a near-interface arsenic vacancy in the HfO2/In-terminated InAs(001) stack (1.9 Å into the InAs from interface 1, the upper cation-terminated (001) face of InAs against HfO2, at a site bonded to 4 In) was studied in HSE (remark: one site in one model; one charge is only metastable; includes a wider rearrangement of the stack; not converged with the cell's size; this method missed its lab check), where its E(+1/-1) − EV, with EV of InAs equals 0.67 eV, its energy from the +1/-1 defect transition level up to the InAs CBM equals -0.42 eV, its +1/-1 CTL referenced to the VBM of amorphous HfO2 equals 3.15 eV, its thermodynamic transition level (+1/-1), energy below the conduction band minimum of amorphous HfO2 equals 2.40 eV, its E(0/-1) − EV, with EV of InAs equals 0.54 eV and its energy from the 0/-1 defect transition level up to the InAs CBM equals -0.29 eV.

a near-interface oxygen vacancy in the Al2O3/In-terminated InAs(001) stack (1.1 Å into the amorphous Al2O3 from interface 2, the lower cation-terminated (001) face of InAs against Al2O3, at a site bonded to 2 Al + 1 In) was studied in HSE (remark: one site in one model; one charge is only metastable; not converged with the cell's size; this method missed its lab check), where its E(+1/0) − EV, with EV of InAs equals 0.45 eV, its energy from the +1/0 defect transition level up to the InAs CBM equals -0.21 eV, its +1/0 CTL referenced to the VBM of amorphous Al2O3 equals 2.33 eV and its thermodynamic transition level (+1/0), energy below the conduction band minimum of amorphous Al2O3 equals 3.11 eV.